Formula; System; Method; Remark; Formation energy at the most stable site (charge +2) [eV]; Formation energy at the most stable site (charge 0) [eV]
O-vacancy defect in low-density a-InGaZnO₄ (4.75 g cm⁻³); 168-atom sample no. 2, Fermi level at the conduction band minimum, against ½O2; HISS; "a learned potential made the glass; not checked against measurements"; 4.18; 2.87